CoPt2Pd2 [I4/mmm], at 15 GPa
functional: LAK
net magnetic moment: 0.7 μB per atom

Co-Ni-Zn compound CoNi2Zn [P4/mmm, no. 123]
functional: WC
net magnetic moment: 0.6 μB per atom

Mn-Ga compound Mn5Ga6 [Immm, no. 71]
functional: r²SCAN
net magnetic moment: 1.5 μB per atom

Pd-Mn compound Pd8Mn [I4/mmm, no. 139]
functional: DFT-LDA
net magnetic moment: 0.5 μB per atom

BaMnOsO6 [P312]
functional: r²SCAN-L
net magnetic moment: 0.6 μB per atom

MnCu5P (manganese copper phosphide) [P4/mmm, no. 123]
functional: WC
net magnetic moment: 0.6 μB per atom

Ba2FeTaO6 (barium iron tantalum oxide) [P4/mmm, no. 123]
functional: r²SCAN+SOC
remark: not the ground state
net magnetic moment: 0.5 μB per atom

Cr-Fe-Co compound Cr6FeCo5 [Immm, no. 71]
functional: GGA-PBEsol
net magnetic moment: 1.4 μB per atom

ScNi6Zn [P-6m2]
functional: HISS
net magnetic moment: 0.5 μB per atom

Mn-In-Ga compound Mn2InGa [P4/mmm, no. 123]
functional: DFT-LDA
net magnetic moment: 1.2 μB per atom

U-Fe-Sn compound U2Fe3Sn [P6_3/mmc, no. 194]
functional: GGA-PBEsol
remark: doubtful
net magnetic moment: 0.3 μB per atom

Ga-Fe compound GaFe [Pm-3m, no. 221]
functional: r²SCAN
remark: doubtful: it relaxed to a cell whose proportions differ from the given one's by over 8%
net magnetic moment: 1.1 μB per atom